DFT results

Q: What does r2SCAN give for a (110)-oriented InLaMgSr surface in F-43m, cubic (14.0 Å film)?
A: The surface energy per unit area is 0.65 J/m².